1. Ti$_3$NbO$_8$ (P2/m), neutral vacant O site (VO) (site 1 of 4), 24-atom simulation cell: DFT-PBE average nearest-neighbor outward relaxation at the defect site 0.282 Å, displacement d$_{max}$ of the most displaced host atom 0.444 Å
2. In3GaSe4 (P3m1), neutral Ga vacancy, 32-atom cell: PBE+D3(BJ) average nearest-neighbor outward relaxation at the defect site -0.524 Å, displacement d$_{max}$ of the most displaced host atom 1.165 Å
3. ZrHf$_3$O$_8$ (P1), neutral vacant O site (VO) (site 1 of 8), 24-atom simulation cell: DFT-PBE average nearest-neighbor outward relaxation at the defect site -0.005 Å, displacement d$_{max}$ of the most displaced host atom 0.086 Å
4. SnSiGe$_2$ (Cm), neutral Ge antisite on the Si site (GeSi) (site 3 of 3), 36-atom simulation cell: DFT-PBEsol average nearest-neighbor outward relaxation at the defect site 0.043 Å, displacement d$_{max}$ of the most displaced host atom 0.046 Å
5. Pt$_2$Ti$_2$GeSi (R3m), neutral vacant Si site (VSi), 24-atom simulation cell: DFT-r2SCAN average nearest-neighbor outward relaxation at the defect site 0.074 Å, displacement d$_{max}$ of the most displaced host atom 0.081 Å
6. ThCr2Si2-type Pd$_2$BaAs$_2$, neutral vacant As site (VAs), 25-atom simulation cell: DFT-r2SCAN average nearest-neighbor outward relaxation at the defect site 0.504 Å, displacement d$_{max}$ of the most displaced host atom 0.621 Å
7. AlGaN$_2$ (P3m1), neutral vacant Al site (VAl) (site 2 of 3), 48-atom simulation cell: DFT-PBEsol average nearest-neighbor outward relaxation at the defect site 0.229 Å, displacement d$_{max}$ of the most displaced host atom 0.266 Å
8. Zn$_4$MgO$_5$ (R3m), neutral vacant Zn site (VZn) (site 4 of 4), 30-atom simulation cell: DFT-PBE average nearest-neighbor outward relaxation at the defect site 0.249 Å, displacement d$_{max}$ of the most displaced host atom 0.271 Å
9. HfTi3O8 (C222), neutral O vacancy (site 2 of 3), 36-atom cell: DFT-r2SCAN average nearest-neighbor outward relaxation at the defect site 0.035 Å, displacement d$_{max}$ of the most displaced host atom 0.101 Å
10. niobium digermanide (P3$_2$12), neutral Nb antisite on the Ge site (NbGe), 27-atom simulation cell: DFT-PBEsol average nearest-neighbor outward relaxation at the defect site 0.015 Å, displacement d$_{max}$ of the most displaced host atom 0.102 Å
11. Ti$_2$GeSi$_3$ (C2), neutral Si antisite on the Ti site (SiTi) (next to 3 Ge and 7 Si), 36-atom simulation cell: DFT-PBE average nearest-neighbor outward relaxation at the defect site 0.053 Å, displacement d$_{max}$ of the most displaced host atom 0.113 Å
12. In3GaTeSe3 (P3m1), neutral In-on-Ga antisite, 32-atom cell: PBE+D3(BJ) average nearest-neighbor outward relaxation at the defect site 0.125 Å, displacement d$_{max}$ of the most displaced host atom 0.213 Å